First-principles data

1. Al<sub>3</sub>In<sub>3</sub>N<sub>4</sub>As<sub>2</sub> (P3m1): GGA-PBEsol DOS within ~0.4 eV of E<sub>F</sub> 0.072 states/eV per atom